BaMg2Tl2 in I4/mmm; r²SCAN; ρλ along the worst axis 19.2 ×10⁻¹⁶ Ω m²
TbNiIn2 in Cmcm; r²SCAN; Drude plasma frequency 3.66 eV; v_F,rms 4.95 ×10⁵ m/s; ρ_0λ product 19.4 ×10⁻¹⁶ Ω m²; lowest plasma frequency ω_p 3.09 eV; maximum Drude plasma frequency 4.31 eV; product of resistivity and electron mean free path along the most favourable axis 14.3 ×10⁻¹⁶ Ω m²
Ca2CrO4 in Pna21; r2SCAN+U; energy above hull (E_hull) 28 meV per atom; volumetric mass density 3.65 g cm⁻³
Na₂C₂O₄N₈·3H₂O in C2, No. 5; r²SCAN; d_NN(O–H) 0.97 Å; d_NN(O–N) 1.25 Å; closest N–N contact distance 1.29 Å; d_NN(C–N) 1.34 Å; d_NN(Na–O) 2.35 Å
AlF₆GaZn in P312, No. 149; r²SCAN; 3p orbital population per Al atom (occupied states) 0.5; Al 3p-band center vs. VBM (occupied states) -5.13 eV; 2p orbital population per F atom (occupied states) 5.7; F 2p-band center vs. VBM (occupied states) -4.11 eV
BGe₂Ru₂Sr in P4/mmm, No. 123; r²SCAN; bulk modulus B 129 GPa
KBi2SbO6 in R3; r²SCAN; DOS effective mass m_d* of the conduction band 4.6 mₑ; N_c at 300 K 2.5e+20 cm⁻³; energy separation between the two lowest conduction bands 0.47 eV; m_h* 3.1 mₑ; valence band DOS mass 3.1 mₑ; effective density of states in the valence band at 300 K 1.4e+20 cm⁻³
Be₃Mn₄O₁₂Si₃Te in P4̄3n, No. 218; r2SCAN+U; linear pressure coefficient of E_g 28.3 meV/GPa; calculated dE_g/d ln V -3.41 eV; calculated direct band gap deformation potential ∂E_g,dir/∂ln V -3.51 eV; relative change in magnetic moment per unit volumetric strain, (dM/M)/(dV/V) 0.07; bulk modulus (K) 121 GPa
AsCo₂ in P6̄2m, No. 189; r²SCAN; 3d orbital population per Co atom (occupied states) 7.9; DOS-weighted average of E − E_F over occupied Co 3d states -2.18 eV; 4s orbital population per As atom (occupied states) 1.6; DOS-weighted average of E − E_F over occupied As 4s states -12.90 eV; 4p orbital population per As atom (occupied states) 3.8; DOS-weighted average of E − E_F over occupied As 4p states -5.45 eV
S₂Ta₃Te₄ in P3m1, No. 156; r2SCAN+rVV10; magnetization M 0.23 μB/atom
Fe₃Pd₃Pt₂ in Cmmm, No. 65; r²SCAN; shear modulus μ 76.6 GPa; modulus of elasticity 204 GPa; negative ratio of transverse to axial strain 0.33; volumetric mass density 12.8 g cm⁻³; bulk modulus (K) 199 GPa; universal anisotropy 0.61
GdTi2O5 in Pbam; r2SCAN+U; bulk modulus B 158 GPa
Hf2NiGeSi in C2/m; r²SCAN; CIE L* 76; CIELAB a* -1; b* (CIELAB color) 6; CIELAB chroma C* 6
P₂Se₆Zn₂ in R3̄, No. 148; r2SCAN+rVV10; Bader partial charge averaged over Zn sites 0.87 e; Bader partial charge averaged over P sites 0.41 e; Bader partial charge averaged over Se sites -0.43 e
As₃Ba₅O₁₂S in P2₁/m, No. 11; r²SCAN; DOS effective mass m_d* of the conduction band 4.0 mₑ; N_c at 300 K 2e+20 cm⁻³; energy offset of the next same-spin conduction band 0.00 eV; opposite-spin CB edge relative to the overall CB minimum 3.48 eV; m_h* 1.9 mₑ; valence band DOS mass 3.4 mₑ
Sr3AcFe2O8 in Amm2; r2SCAN+U shifted to the HSE06 gap; refractive index n_a at 589 nm 1.55; RI at 589 nm (along b) 1.65; real part of the refractive index for E ∥ c at 589 nm 2.59